Computed values

r²SCAN shifted to the HSE06 gap gives rhombohedral potassium dysprosium oxide KDyO2 [R-3m, no. 166] a refractive index n (λ → ∞) of 1.81, an electronic contribution to the dielectric constant of 3.29, an index of refraction at 589 nm of 1.84, a birefringence Δn at long wavelengths of 0.074, a 589 nm birefringence of 0.079 and an Abbe coefficient of 41.
r²SCAN+rVV10 shifted to the HSE06 gap gives tetragonal rubidium gold iodide Rb5AuI4 [I4/mmm, no. 139] a refractive index n (λ → ∞) of 1.78, an electronic contribution to the dielectric constant of 3.18, an index of refraction at 589 nm of 1.85, a birefringence Δn at long wavelengths of 0.005, a 589 nm birefringence of 0.013 and an Abbe coefficient of 15.
r²SCAN+U shifted to the HSE06 gap predicts that triclinic bismuth iron vanadium oxide BiFeVO5 [P-1, no. 2] has a refractive index n (λ → ∞) of 2.25, an electronic contribution to the dielectric constant of 5.05, an index of refraction at 589 nm of 2.40, a birefringence Δn at long wavelengths of 0.085, a 589 nm birefringence of 0.136 and a photon energy hν at the 1 per micron onset of direct absorption of 2.26 eV.
r²SCAN shifted to the HSE06 gap + SOC predicts that trigonal yttrium bismuth sulfide Y2Bi4S9 [P-3c1, no. 165] has a refractive index n (λ → ∞) of 3.17, an electronic contribution to the dielectric constant of 10.1, an index of refraction at 589 nm of 4.20, a birefringence Δn at long wavelengths of 0.037, a 589 nm birefringence of 0.167 and a photon energy hν at the 1 per micron onset of direct absorption of 1.75 eV.
r²SCAN shifted to the HSE06 gap predicts that Cs3TeO3F3 [R3] has a refractive index n (λ → ∞) of 1.62, an electronic contribution to the dielectric constant of 2.63, an index of refraction at 589 nm of 1.64, a birefringence Δn at long wavelengths of 0.011, a 589 nm birefringence of 0.011 and an Abbe coefficient of 50.
r²SCAN shifted to the HSE06 gap gives monoclinic rubidium lutetium fluoride Rb3LuF6 [C2/m, no. 12] a refractive index n (λ → ∞) of 1.41, an electronic contribution to the dielectric constant of 1.99, an index of refraction at 589 nm of 1.41, a birefringence Δn at long wavelengths of 0.002, a 589 nm birefringence of 0.002 and an Abbe coefficient of 110.
r²SCAN shifted to the HSE06 gap predicts that cubic sodium lead fluoride Na2PbF4 [Fd-3m, no. 227] has a refractive index n (λ → ∞) of 1.58, an electronic contribution to the dielectric constant of 2.50, an index of refraction at 589 nm of 1.61, an Abbe coefficient of 29, a photon energy hν at the 1 per micron onset of direct absorption of 5.48 eV and a calculated absorption onset energy minus bandgap of 0.02 eV.
r²SCAN shifted to the HSE06 gap predicts that Sr2GaIrO6 [P21/c] has a refractive index n (λ → ∞) of 2.74, an electronic contribution to the dielectric constant of 7.50, an index of refraction at 589 nm of 1.53, a birefringence Δn at long wavelengths of 0.229, a 589 nm birefringence of 0.845 and a photon energy hν at the 1 per micron onset of direct absorption of 1.49 eV.